{"compound": "a single Sb adatom on TiN(111), with a full layer of F in the places of the next N", "system": "unreacted with the surface", "method": "r²SCAN+rVV10", "remark": "this method missed its lab check; rests on an intact structure that is metastable against reacting with the surface; an idealized termination", "binding energy relative to the free atom (positive = bound) [eV]": 0.15}
{"compound": "single Mg adatom on Ru(0001), with a quarter layer of O in hcp hollows (2×2)", "system": "unreacted with the surface", "method": "DFT-PBEsol", "remark": "the same calculation in r2SCAN+rVV10 missed its lab check", "binding energy relative to the free atom (positive = bound) [eV]": 2.36}